Calculated properties

| compound | case | functional | remark | BDE at 0 K [eV] |
|---|---|---|---|---|
| reaction TaF₄(NH₂)(g) → TaF₃(NH₂)(g) + F(g) | - | PBE0-D3(BJ)//ωB97X-D3(BJ) | not checked against measurements | 6.10 |
| reaction TeF₄(g) → TeF₃(g) + F(g) | - | ωB97M-V//ωB97X-D3(BJ) | not checked against measurements | 4.33 |
| the gas-phase dissociation CH2FCH2 → CH2F + CH2 | parent molecule: 2-fluoroethyl radical | PBE0-D3(BJ)//ωB97X-D3(BJ) | not checked against measurements | 4.25 |
| gas-phase dissociation HfCp2Br2 → HfCpBr2 + Cp | - | B2GP-PLYP-D3(BJ)//ωB97X-D3(BJ) | not checked against measurements | 4.21 |
| reaction WFCl₅(g) → WFCl₄(g) + Cl(g) | - | B2GP-PLYP-D3(BJ)//ωB97X-D3(BJ) | not checked against measurements | 2.40 |
| the gas-phase dissociation SiCl2(OMe2) → SiCl(OMe2) + Cl | - | PBE0-D3(BJ)//ωB97X-D3(BJ) | not checked against measurements | 4.36 |
| gas-phase TiCl₂(OH) fragmentation yielding TiCl₂ and OH | - | r2SCAN-D4//ωB97X-D3(BJ) | not checked against measurements | 5.04 |
| reaction AsOCl(g) → AsO(g) + Cl(g) | - | B2GP-PLYP-D3(BJ)//ωB97X-D3(BJ) | not checked against measurements | 3.36 |
| As + N dissociation channel of the isolated AsN molecule | parent molecule: arsenic mononitride | r2SCAN-D4//ωB97X-D3(BJ) | not checked against measurements | 4.62 |
| gas-phase reaction (NbF₅)2 → 2 NbF₅ | - | PBE0-D3(BJ)//ωB97X-D3(BJ) | not checked against measurements | 0.79 |
| reaction Ta(O)H₂(g) → TaH₂(g) + O(g) | - | CCSD(T)//ωB97X-D3(BJ) | not checked against measurements; some of this molecule's thresholds have a large triples correction; a ground state's spin is unsure | 8.60 |
| gas-phase Ge(SiH₃)₄ fragmentation yielding Ge(SiH₃)₃ and SiH₃ | - | CCSD(T)//ωB97X-D3(BJ) | not checked against measurements | 3.00 |
| Ge + F dissociation channel of the isolated GeF molecule | - | PBE0-D3(BJ)//ωB97X-D3(BJ) | not checked against measurements; an atom's spin-orbit lowering may be too small | 5.18 |
| gas-phase dissociation AuMe(NH3) → AuMe + NH3 | - | ωB97M-V//ωB97X-D3(BJ) | not checked against measurements | 1.27 |
| gas-phase dissociation GaMe2(OSiMe3) → GaMe2 + OSiMe3 | - | r2SCAN-D4//ωB97X-D3(BJ) | not checked against measurements | 4.64 |
| gas-phase dissociation GaMe3(AsH3) → GaMe2(AsH3) + CH3 | - | PBE0-D3(BJ)//ωB97X-D3(BJ) | not checked against measurements | 3.13 |
| reaction CrO₂Cl(NH₂)(g) → CrO₂(NH₂)(g) + Cl(g) | - | CCSD(T)//ωB97X-D3(BJ) | not checked against measurements; some of this molecule's thresholds have a large triples correction; spin-contaminated | 3.40 |
| gas-phase AlCl₂(NCO) fragmentation yielding AlCl₂ and NCO | - | CCSD(T)//ωB97X-D3(BJ) | not checked against measurements | 5.22 |
| gas-phase dissociation GeH2(NCMe) → GeH(NCMe) + H | NCMe: acetonitrile | PBE0-D3(BJ)//ωB97X-D3(BJ) | not checked against measurements | 2.78 |
| gas-phase dissociation GaHMe2 → GaMe2 + H | - | PBE0-D3(BJ)//ωB97X-D3(BJ) | not checked against measurements | 3.28 |
| gas-phase dissociation ReO3(OMe) → ReO3 + OCH3 | - | CCSD(T)//ωB97X-D3(BJ) | not checked against measurements; some of this molecule's thresholds have a large triples correction | 4.20 |
| reaction InCl₃(AsH₃)(g) → InCl₂(AsH₃)(g) + Cl(g) | - | B2GP-PLYP-D3(BJ)//ωB97X-D3(BJ) | not checked against measurements | 3.87 |
| reaction TaCl₃Br₂(g) → TaCl₂Br₂(g) + Cl(g) | - | B2GP-PLYP-D3(BJ)//ωB97X-D3(BJ) | not checked against measurements | 3.70 |
| gas-phase dissociation ZnH(SiMe3) → ZnH + SiMe3 | - | CCSD(T)//ωB97X-D3(BJ) | not checked against measurements | 3.01 |